Calculated properties

| Formula | Space group | Case | Theory | Remark | ΔE_sub [eV] |
|---|---|---|---|---|---|
| Ag2ZnSnS3Te | P1, no. 1 | I substitutional on Te, 1 in 5 | HSE06 hybrid DFT | - | 0.3 |
| B2 PdCu | Pm-3m, no. 221 | Sn substitutional on Cu, 1 in 16 | MS1 | doubtful: it includes the strain energy of another functional's geometry | -2.2 |
| MgSn4Se5 | C2/m, no. 12 | Ga substitutional on Sn (site 2 of 2), 1 in 12 | r2SCAN meta-GGA | doubtful: a reported test of magnetic order or of stability may not show what is said of it | 0.2 |
| 1T-TiTe2 | P-3m1 | Sc substituting for Ti, 1 in 9 | vdW-DF-cx | doubtful: it includes the strain energy of another functional's geometry | -0.9 |
| stannite Cu2ZnSiTe4 | - | Ir substitutional on Zn, 1 in 4 | DFT-LDA | doubtful: it includes the strain energy of another functional's geometry | 2.3 |
| CdSe | Fm-3m | Hg substituting for Cd, 1 in 16 | r2SCAN meta-GGA | doubtful | 1.1 |
| stannite copper cadmium tin selenide | - | As substitutional on Se, 1 in 16 | DFT (PBEsol) | - | 1.0 |
| Ba2Pt5Au5 | Pmmm, no. 47 | Ag substitutional on Au (6-fold site), 1 in 10 | MS-B86bl | doubtful: it includes the strain energy of another functional's geometry | 0.3 |
| Mg5P8 | C2/m, no. 12 | Sc substitutional on Mg (site 3 of 3), 1 in 10 | PET-MAD-S 1.6 (machine-learned potential) | - | -1.8 |
| LaRuGe3 | I4mm | As substituting for Ge (5-fold site), 1 in 15 | r2SCAN+rVV10 | - | -0.5 |
| In3Ga5Se4S4 | P3m1, no. 156 | I substitutional on Se (site 4 of 4), 1 in 12 | rVV10 | - | 1.0 |
| W4AlSe8 | F-43m, no. 216 | Cl substitutional on Se (4-fold site), 1 in 16 | DFT (PBEsol) | - | 0.2 |